Computed values

crystal	theory	result
GaAs0.1875Sb0.8125/AlAs on In0.359Ga0.641As(110)	HSE06 with spin–orbit coupling	CBM of AlAs relative to GaAs0.1875Sb0.8125 0.0770 eV; VBM of GaAs0.1875Sb0.8125 relative to AlAs 1.31 eV; theoretical bandgap of GaAs0.1875Sb0.8125 0.486 eV; theoretical bandgap of AlAs 1.88 eV
Fm-3m SrO(100)/Fm-3m MnS(100) stack	r2SCAN+rVV10	work of separation (WoS) 1.11 J/m2; shortest interfacial contact distance 2.14 Å; interface dipole -2.98 eV
F-43m ZnSe(110)/C2/c V2Se9(110)	r2SCAN+rVV10 with HSE06 band edges	VBM of ZnSe relative to V2Se9 -0.0640 eV; CBM of ZnSe relative to V2Se9 0.744 eV
2D heterostructure HfSeS/WS2	r2SCAN+rVV10 with HSE06 band edges	CBM of HfSeS relative to WS2 -0.915 eV